First-principles data

crystal & space group & case & functional & remark & mean electron effective mass [m_e] \\
\hline
TeSO₄ & Ima2 & - & BEEF-vdW & - & 0.73 \\
PdSe6I2 & P-1 & sheet, 1 layer & r2SCAN+D3(BJ)-ATM & - & 1.08 \\
Ga₂AlInP₃As & Pm & - & PBEsol & - & 0.10 \\
LuTeH & P-6m2 & - & HISS & - & 0.28 \\
InGa2P3 & C2/m & - & r2SCAN & doubtful & 0.26 \\
GaAlLa₂O₆ & P2₁/c & - & HSE06 & - & 0.58 \\
Zn₂Sr₄SbP₃ & Cm & - & AM05 & - & 0.76 \\
In2TeSe & P2/m & - & r2SCAN+rVV10 & - & 0.12 \\
Sc₂GaIn₃P₆ & C222 & - & PBEsol+SOC & - & 0.39 \\
HgSb2SeSCl2 & Cm & - & PBEsol & - & 0.18 \\
kermesite (Sb₂OS₂) & P-1 & isolated sheet, 2 ML & r2SCAN & - & 1.15 \\
ZnMg₂HgTe₄ & Pmm2 & - & PBEsol & - & 0.10 \\
Al₄CdAs₄Se & Cm & - & r2SCAN & doubtful & 0.34 \\
Ta₂SrBa₅N₆ & Amm2 & - & r2SCAN & - & 0.49 \\
MgSrSe₂ & R-3m & - & HISS & - & 0.39 \\
ZrSe₂ & Pca2₁ & - & r2SCAN & - & 1.21 \\